H interstitial at the Al3Sc(111)/wurtzite AlN(000-1) CSL interface with N-terminated AlN, energetically preferred site, 1.16 nm² of interface per solute atom, 4:13 surface cells matched at 13.9°, mismatch strain of 3.2% and 3.2% taken up by AlN by r²SCAN (remark: an idealized interface, with no sites tried inside the AlN) -> shortest H-Al distance from the solute 1.92 Å, shortest H-N distance from the solute 2.64 Å, Bader charge of the H solute -0.94 e, Voronoi volume of the H solute 11.1 Å³